First-principles data

formula, functional, theoretical smallest direct gap [eV]
layered LiRhO₂, MS2, 2.241